crystal, space group, theory, result
Zn₃Pd₄Zr, "R3̄m, no. 166", r²SCAN, Zr 4d electron count per atom (filled states) 3.0; mean energy of the filled zirconium 4d states measured from the Fermi level -3.11 eV; Pd 4d electron count per atom (filled states) 9.4; mean energy of the filled palladium 4d states measured from the Fermi level -3.51 eV; Zn 3d electron count per atom (filled states) 10; mean energy of the filled zinc 3d states measured from the Fermi level -7.43 eV
Ga₁₂Zn₆Pt, "R3̄, no. 148", r²SCAN, Pt 5d electron count per atom (filled states) 9.0; mean energy of the filled platinum 5d states measured from the Fermi level -3.63 eV; Zn 3d electron count per atom (filled states) 9.9; mean energy of the filled zinc 3d states measured from the Fermi level -7.85 eV; Ga 4s electron count per atom (filled states) 1.2; mean energy of the filled gallium 4s states measured from the Fermi level -6.25 eV
Bi₂Sn₂RbCs, "P3m1, no. 156", r2SCAN+rVV10, Sn 5p electron count per atom (filled states) 2.6; centroid of the occupied Sn 5p PDOS (E_VBM = 0) -2.21 eV; Bi 6s electron count per atom (filled states) 1.8; centroid of the occupied Bi 6s PDOS (E_VBM = 0) -10.98 eV; Bi 6p electron count per atom (filled states) 3.6; centroid of the occupied Bi 6p PDOS (E_VBM = 0) -2.39 eV
La5Pb3, P63/mcm, r²SCAN, Pb 6p electron count per atom (filled states) 3.0; mean energy of the filled lead 6p states measured from the Fermi level -1.49 eV